First-principles data

crystal; system; theory; remark; result
amorphous multicomponent oxide with In, Ga and Zn cations in a mole ratio of 1:3:2; O atom (neighbours Zn at 1.85 Å (which has 4 O), Ga at 1.85 Å (4 O), Ga at 1.88 Å (4 O)), defect-free, quenched sample 4, 1 eV broadening, energy scale calibrated to ZnO's measured peak; r2SCAN with half a core hole; "such values missed their lab check; a learned potential made the glass"; "photon energy at which the O K-edge absorption cross section first reaches 0.25 Mb 533.03 eV; O K-edge XAS intensity-weighted average energy (IWAE, 528–548 eV) 539.36 eV; position of the 1st of 2 absorption peaks at the O K edge 535.2 eV; energy of the 2nd of 2 peaks in the O K-edge XANES 547.0 eV"
amorphous InGaZnO4 (a-InGaZnO4); O atom (neighbours Ga at 1.83 Å (which has 4 O), Zn at 1.90 Å (4 O), In at 2.17 Å (5 O)), defect-free, quenched sample 4, 1 eV broadening, energy scale calibrated to ZnO's measured peak; r2SCAN with half a core hole; "such values missed their lab check; a learned potential made the glass"; "photon energy at which the O K-edge absorption cross section first reaches 0.25 Mb 531.98 eV; O K-edge XAS intensity-weighted average energy (IWAE, 528–548 eV) 538.49 eV; position of the 1st of 3 absorption peaks at the O K edge 535.6 eV; energy of the 2nd of 3 peaks in the O K-edge XANES 537.3 eV; E_peak (O K-edge absorption, peak 3 of 3) 544.9 eV"
amorphous In-Zn oxide (In:Zn = 1:1); "O atom (of a hydroxyl; neighbours Zn at 2.13 Å (which has 4 O), In at 2.19 Å (6 O), In at 2.20 Å (6 O); H at 1.010 Å; 1.01 Å from the defect) at interstitial H (charge +1; as a hydroxyl; nearest metals Zn at 2.4 Å, Zn at 2.6 Å, In at 2.6 Å, In at 2.8 Å and In at 3.0 Å), 1 eV broadening, energy scale calibrated to ZnO's measured peak"; LAK with a full core hole on r2SCAN geometries; "such values missed their lab check; a learned potential made the glass"; "photon energy at which the O K-edge absorption cross section first reaches 0.25 Mb 533.19 eV; O K-edge XAS intensity-weighted average energy (IWAE, 528–548 eV) 539.53 eV; position of the 1st of 3 absorption peaks at the O K edge 534.9 eV; energy of the 2nd of 3 peaks in the O K-edge XANES 536.9 eV; E_peak (O K-edge absorption, peak 3 of 3) 539.6 eV"
amorphous multicomponent oxide with In, Ga and Zn cations in a mole ratio of 2:1:2; "O atom (of a hydroxyl; neighbours In at 2.12 Å (which has 6 O), Zn at 2.15 Å (5 O), In at 2.34 Å (6 O); H at 1.005 Å; 1.0 Å from the defect) at interstitial H (charge +1; as a hydroxyl; nearest metals In at 2.5 Å, In at 2.7 Å, In at 2.8 Å, Zn at 2.8 Å and In at 2.9 Å), 1 eV broadening, energy scale calibrated to ZnO's measured peak"; r2SCAN with half a core hole; "such values missed their lab check; a learned potential made the glass; includes a lasting rearrangement of the glass"; "photon energy at which the O K-edge absorption cross section first reaches 0.25 Mb 532.82 eV; O K-edge XAS intensity-weighted average energy (IWAE, 528–548 eV) 540.19 eV; position of the 1st of 3 absorption peaks at the O K edge 534.3 eV; energy of the 2nd of 3 peaks in the O K-edge XANES 536.4 eV; E_peak (O K-edge absorption, peak 3 of 3) 540.9 eV"
amorphous multicomponent oxide with In, Ga and Zn cations in a mole ratio of 2:2:1; O atom (neighbours Ga at 1.88 Å (which has 4 O), In at 2.09 Å (5 O), In at 2.18 Å (6 O)), defect-free, quenched sample 1, 1 eV broadening, energy scale calibrated to ZnO's measured peak; r2SCAN with half a core hole; "such values missed their lab check; a learned potential made the glass"; "photon energy at which the O K-edge absorption cross section first reaches 0.25 Mb 531.75 eV; O K-edge XAS intensity-weighted average energy (IWAE, 528–548 eV) 538.48 eV; position of the 1st of 2 absorption peaks at the O K edge 533.6 eV; energy of the 2nd of 2 peaks in the O K-edge XANES 536.7 eV"
amorphous multicomponent oxide with In, Ga and Zn cations in a mole ratio of 4:2:3; mean spectrum of 32 random O atoms, defect-free, 1 eV broadening, energy scale calibrated to ZnO's measured peak; r2SCAN with half a core hole; "such values missed their lab check; a learned potential made the glass"; "photon energy at which the O K-edge absorption cross section first reaches 0.25 Mb 531.64 eV; O K-edge XAS intensity-weighted average energy (IWAE, 528–548 eV) 538.77 eV; O K-edge absorption peak energy (single peak) 538.2 eV"
amorphous In-Zn mixed oxide with a molar In-to-Zn ratio of 1:3; "O atom (of a hydroxyl; neighbours Zn at 2.02 Å (which has 4 O), In at 2.23 Å (6 O), In at 2.50 Å (6 O); H at 0.993 Å; 0.99 Å from the defect) at interstitial H (charge +1; as a hydroxyl; nearest metals Zn at 2.1 Å, Zn at 2.4 Å, In at 2.6 Å, In at 2.7 Å and Zn at 2.7 Å), 1 eV broadening, energy scale calibrated to ZnO's measured peak"; LAK with a full core hole on r2SCAN geometries; "such values missed their lab check; a learned potential made the glass; includes a lasting rearrangement of the glass"; "photon energy at which the O K-edge absorption cross section first reaches 0.25 Mb 533.06 eV; O K-edge XAS intensity-weighted average energy (IWAE, 528–548 eV) 539.43 eV; position of the 1st of 4 absorption peaks at the O K edge 535.1 eV; energy of the 2nd of 4 peaks in the O K-edge XANES 537.3 eV; E_peak (O K-edge absorption, peak 3 of 4) 539.9 eV; energy of the 4th of 4 peaks in the oxygen K-edge X-ray absorption spectrum 543.4 eV"
amorphous multicomponent oxide with In, Ga and Zn cations in a mole ratio of 3:1:2; O atom (neighbours Ga at 1.91 Å (which has 4 O), Zn at 2.00 Å (4 O), Zn at 2.07 Å (4 O), In at 2.27 Å (5 O)), defect-free, quenched sample 3, rearranged to a lower form, 1 eV broadening, energy scale calibrated to ZnO's measured peak; LAK with a full core hole on r2SCAN geometries; "such values missed their lab check; a learned potential made the glass"; "photon energy at which the O K-edge absorption cross section first reaches 0.25 Mb 532.15 eV; O K-edge XAS intensity-weighted average energy (IWAE, 528–548 eV) 538.19 eV; position of the 1st of 3 absorption peaks at the O K edge 533.5 eV; energy of the 2nd of 3 peaks in the O K-edge XANES 536.8 eV; E_peak (O K-edge absorption, peak 3 of 3) 540.6 eV"